Computed values

triclinic Zn3MgGe4As8 [P1] / rev-vdW-DF2 / theoretical smallest direct gap 0.195 eV